Simulation summary

Ca4SrBaSeTe5 (space group Cm) (superlattice, 1/1 stacking) was studied in HSE06, where its mean distance from Sr to its 6 nearest neighbours equals 3.276 Å and its mean distance from Ba to its 6 nearest neighbours equals 3.361 Å.